Computed values

formula, space group, system, theory, result
CoCuF4, Cmmm, -, r2SCAN+U, average volume per atom 11 Å^3/atom
TiMg4N4, P-1, CB electrons, HSE06 + SOC, Seebeck coefficient S at T = 600 K and doping concentration 1e+18 cm⁻³ -490 uV/K; Seebeck coefficient S at T = 600 K and doping concentration 1e+19 cm⁻³ -294 uV/K; Seebeck coefficient S at T = 600 K and doping concentration 1e+20 cm⁻³ -122 uV/K